Task: estimate the r2SCAN+D4 result for tetragonal LaGa3Al4 (P4/mmm, No. 123).
Answer: DOS near EF (about ±0.2 eV) 0.348 states/eV per atom